First-principles data

HfNi₄As₂ in P4₂/mnm, no. 136, (001) surface, film 5.6 angstroms in thickness by revPBE → work function 4.19 eV
RbH in I4/mmm, neutral Rb vacancy, under -2% of biaxial strain in the (001) plane, 32-atom cell by DFT-PBEsol → largest atomic spin magnetic moment 0.025 μ_B
InN in F-43m, (110) surface, 14.1 Å film by DFT-r2SCAN → calculated band gap 0.44 eV; vs expt.: bulk InN (zincblende, F-43m): band gap 0.61 eV (direct)
GeSb2Se2Te2 in R3m, sheet, 1 layer by rev-vdW-DF2 (remark: doubtful) → electron affinity 5.11 eV
Ti₂CN in R-3m, no. 166, (11-20) surface, film 9.0 angstroms in thickness by DFT-PBEsol → E_surf 3.52 J/m²
dicesium trisulfide (Cs₂S₃) in Cmc2₁, no. 36 by PBE0@PBE → calculated band gap 3.14 eV
BiSbSeTe2 in R3m, sheet, 1 layer by PBE+D3 (remark: doubtful) → ionization potential 4.32 eV
GeSi₂C₂Sn in Cm, no. 8 by optB86b-vdW → D(E) averaged from about 0.2 eV below to about 0.2 eV above E_F 0.074 states/eV per atom
Na₂NiO₂ in Immm, no. 71, neutral Ni-site vacancy, cell size N_atoms = 35 by r²SCAN+rVV10 → net μ_spin per cell 2 μ_B, largest atomic spin magnetic moment 0.469 μ_B
CdSiP2 in R3m, (11-20) surface, 3.9 Å film by DFT-PBEsol → calculated band gap 1.34 eV; vs expt.: bulk CdSiP2 (chalcopyrite, I-42d): band gap 2.2 eV (0 K)
W₂MoGe₂Si₄ in Imm2, no. 44, (010) surface, film 19.6 angstroms in thickness by DFT-PBE → work function 4.83 eV
TiNbGe₄ in F222, no. 22, (110) surface, film 8.7 angstroms in thickness by DFT-PBE → work function 4.06 eV
Zn₄CdS₃Se₂ in Cm, no. 8 by Stillinger-Weber (force field) → bulk elastic modulus 77 GPa
wurtzite CdTe in P63mc, (10-10) surface, 16.2 Å film by DFT-PBE → ionization potential 5.29 eV; vs expt.: CdTe (F-43m): ionisation energy 5.8 eV
Mo₂STe₃ in P3m1, no. 156, substitutional Sb on the S site, substitution level 1/4 by rev-vdW-DF2 → lattice constant a 3.471 angstrom, c-axis length 13.59 angstrom, doped-site bond distance d_avg, averaged over the 3 nearest neighbours 2.743 angstrom, relative change in volume per atom 1.746 %
Ge₂SiC in R3m, no. 160, (11-20) surface, film 5.3 angstroms in thickness by rSCAN (remark: doubtful) → D(E) averaged from about 0.2 eV below to about 0.2 eV above E_F 0.120 states/eV per atom
Mn₃Sn in P6₃/mmc, no. 194, (0001) surface, film 8.5 angstroms in thickness by DFT-PBEsol → nearest-neighbor distance averaged over all atoms 2.516 angstrom, film thickness (nucleus to nucleus) 6.923 angstrom, closest atom–atom distance 2.422 angstrom
CoNiGeSi in P2₁/m, no. 11 by PET-OMat-S (machine-learned potential) → enthalpy of formation -0.37 eV atom⁻¹
antimony sulfoiodide (SbSI) in Pnma, no. 62, substitutional Te on the I site, substitution level 1/8 by DFT (LDA) (remark: doubtful: it includes the strain energy of another functional's geometry) → substitutional energy 1.89 eV
MgZnO₂ in R3m, no. 160, (11-20) surface, film 6.4 angstroms in thickness by AM05 (remark: doubtful: it includes the strain energy of another functional's geometry) → E_surf 1.34 J/m²
In3P2As in P3m1, neutral In vacancy (site 6 of 6), 36-atom cell by DFT (LDA) → average displacement of first-nearest-neighbor atoms away from the defect site -0.335 angstrom, maximum host-atom displacement 0.576 angstrom
Mg₂SnGeO₆ in R3, no. 146, neutral Sn-site vacancy, 40 atoms per supercell, pure elements as reference by PET-OMat-S (machine-learned potential) → E_f 9.33 eV
HfTiSi₄ in Amm2, no. 38, (010) surface, film 5.4 angstroms in thickness by DFT-PBE → work function 4.56 eV
Mg₃Zn₃TeSe₅ in P31m, no. 157 by DFT-PBEsol → volume per atom 25.2 Å^3/atom
BaTaO₃ in R-3m, no. 166 by DFT-PBEsol → volume per atom 13.6 Å^3/atom
PtNiGe in Pmmn, no. 59, (100) surface, film 7.0 angstroms in thickness by PET-OMat-S (machine-learned potential) → E_surf 1.13 J/m²
TiSnS₄ in Imma, no. 74, (110) surface, film 10.2 angstroms in thickness by DFT-HSE06 → ionization potential 6.86 eV
beta-mercury sulfide in F-43m, no. 216 by Stillinger-Weber (force field) → Hill shear modulus 24.21 GPa, aggregate Young's modulus Y (VRH) 64.98 GPa, c11 92.77 GPa, c12 56.49 GPa, c44 29.37 GPa, ν (Hill average) 0.342; vs expt.: C11 81.3 GPa (cubic), C12 62.2 GPa (β, 300 K), C44 26.4 GPa (β, 300 K)
Zr₅C₂N₃ in C2/m, no. 12, (100) surface, film 3.6 angstroms in thickness by DFT-r2SCAN (remark: doubtful: it includes the strain energy of another functional's geometry) → E_surf 1.99 J/m²
HZO (HfZrO₄) in Pc, no. 7 by DFT-PBE (remark: doubtful: it includes the strain energy of another functional's geometry) → enthalpy of formation -3.49 eV atom⁻¹
CaF2-type nickel disilicide, neutral Ni-site vacancy, Si-rich case, periodic cell with 24 atoms by PET-OMat-S (machine-learned potential) → E_f 1.31 eV
Sc₅InN₆ in P2/m, no. 10, neutral In antisite on the Sc site (site 3 of 3), 24 atoms per supercell, pure elements as reference by PET-OMat-S (machine-learned potential) → E_f 4.62 eV